First-principles data

EAM (force field) predicts that tetragonal MoCoPd$_{2}$ [#123] has a G$_{H}$ of 36.06 GPa, an E$_{VRH}$ of 101.0 GPa, a single-crystal elastic constant C11 of 181.3 GPa, a single-crystal elastic constant C12 of 171.4 GPa, a single-crystal elastic constant C13 of 152.7 GPa and a single-crystal elastic constant C33 of 210.8 GPa.